Crystal, Space group, Theory, Volume [Å³/atom]
AuSnSb, Pmn21, LDA, 25.1